tetragonal magnesium boron nitride (Mg₃BN₃) (P4/mmm), -0.75% biaxial strain in the (100) plane / SOGGA11 / wavenumber of the lowest-lying optical phonon at the Brillouin zone centre (negative if imaginary) 139.3 cm⁻¹
rhombohedral Cu₆Pb (R-3m) / DFT-PBEsol / atomic volume 14 Å³ per atom